Simulation summary

r2SCAN meta-GGA run on Ca2Ir2Ga3 (C2/m) (remark: metallic, and in good metals electrons carry most of the heat) finished: bulk over shear modulus = 2.09, longitudinal sound speed = 4.17 km/s, transverse sound speed = 2.26 km/s, mean sound speed = 2.52 km/s, Debye temperature = 278 K, minimum lattice thermal conductivity = 0.67 W/(m K)
r2SCAN meta-GGA run on aluminum oxide (Al2O3) (P2_1/m, no. 11) finished: bulk over shear modulus = 1.96, longitudinal sound speed = 7.93 km/s, transverse sound speed = 4.37 km/s, mean sound speed = 4.87 km/s, Debye temperature = 668 K, minimum lattice thermal conductivity = 2.0 W/(m K) [expt.: Al2O3 (corundum, R-3c): longitudinal speed of sound = 11.15 km/s; Al2O3 (phase not stated): transverse speed of sound = 6.16 km/s, Debye temperature = 923 K (approximate)]